Simulation summary

Formula	System	Functional	Remark	Result
surface reaction SiCl$_2$CH$_2$CHCH$_2$_ads → CH$_2$CHCH$_2$_ads + SiCl$_2$_ads at the Ni/Si-terminated (111) surface of NiSi	-	r2SCAN+rVV10//rev-vdW-DF2	not checked against measurements	ΔE of reaction with adsorbates at infinite separation -0.52 eV
amorphous HfO2 on amorphous SiO2	O atom (bonded to 3 Hf at 1.99 to 2.07 Å; 3.7 Å from the defect's centre; 3.3 Å into the amorphous HfO2 from the interface) at an O vacancy (charge 0; 5.5 Å into the amorphous HfO2 from the interface) in a stack	HSE06 ΔSCF	atoms' shifts narrowly missed their lab check; one small model of the interface	ΔBE (O 1s, same atom, with defect minus without) -0.05 eV
indium gallium oxide (amorphous, 1 In per 5 Ga)	Ga atom (with a share of the trapped electrons; neighbours O at 1.88, 1.91 and 2.11 Å; nearest metal Ga at 2.44 Å; 1.47 Å from the defect) at an O vacancy (charge 0; the missing O was bonded to 3 Ga; nearest metals Ga at 1.5 Å, Ga at 1.8 Å, Ga at 2.1 Å, Ga at 3.2 Å and Ga at 3.5 Å)	r²SCAN	such values missed their lab check; a learned potential made the glass; the sign means little, as η is near 1	⁷¹Ga quadrupole coupling constant (C_Q) -34.0 MHz; asymmetry parameter η of the electric field gradient tensor 0.95
amorphous InGaZnO$_4$ generated with a cooling rate of 270 K/ps	O atom (bonded to 3 In and 1 Ga at 1.86 to 2.23 Å), defect-free, melt-quenched sample 1	HSE06 on r2SCAN geometries	such values missed their lab check; a learned potential made the glass	¹⁷O quadrupole coupling constant (C_Q) 1.89 MHz
the gas-phase ion-pair formation e⁻ + MoO2Cl(NMe2) → MoOCl(NMe2)⁺ + O⁻ + e⁻	-	B2GP-PLYP-D3(BJ)//ωB97X-D3(BJ)	not checked against measurements; spin-contaminated	thermochemical threshold E$_{th}$(0 K) 12.94 eV
SiPh(OMe)3 adsorbed on β-Si3N4(0001) with 6.0 NH2 and 6.0 NH per nm²	0.67 intact molecules per nm²	ωB97M-V//r2SCAN+rVV10	not checked against measurements	E$_{ads}$ (negative for stable adsorption) -0.84 eV
aqueous half-reaction [MoO2F2(H2O)2] + H⁺ + e⁻ ⇌ [MoOF2(OH)(H2O)2]	-	r2SCAN-D4/SMD//B3LYP-D4 with no outer waters	the same calculation in ωB97M-V/SMD missed its lab check; the method's mean absolute error on like measurements is 0.26 V; a structure keeps a stray imaginary mode	standard electrode potential vs SHE -0.28 V
Mo((CH3)3CN) adsorbed on Mo(321)	-	optB88-vdW//rev-vdW-DF2	the same calculation in rev-vdW-DF2 missed its lab check	formation energy ΔE$_f$ with respect to solid molybdenum and gaseous CH$_4$, NH$_3$ and H$_2$ 1.15 eV
β-Ga$_2$O$_3$	nickel atom occupying a gallium lattice site (NiGa), most stable geometry for each charge state	DD-r2SCAN	not checked against measurements	V$_{rel}$ (q = 0) -2.2 Å3
bare Ru(0001)	ordered monolayer of the alkyne C14H26 (R-C≡CH → RCC* + ½ H2, R = dodecyl), 5.29 molecules per nm², 1 per cell	rev-vdW-DF2	this kind of calculation missed its lab check; such tilts were far too large	θ$_{tilt}$ of the chains (vs surface normal) 4 degrees
gas-phase dissociative electron attachment e⁻ + ZnEt(NEt2) → Zn(NEt2) + C2H5⁻	-	r2SCAN-D4//ωB97X-D3(BJ)	not checked against measurements	thermochemical threshold E$_{th}$(0 K) 3.22 eV
gaseous SnEt4	name: tetraethyltin	binary-encounter-Bethe (BEB) theory on Hartree-Fock orbitals with an ωB97M-V threshold	not checked against measurements	total electron impact ionisation cross-section at 70 eV 27.1 Å²; total electron impact ionisation cross-section at 100 eV 26.0 Å²; total electron impact ionisation cross-section at 200 eV 20.2 Å²; total electron impact ionisation cross-section at 500 eV 11.6 Å²; total electron impact ionisation cross-section at 1000 eV 6.97 Å²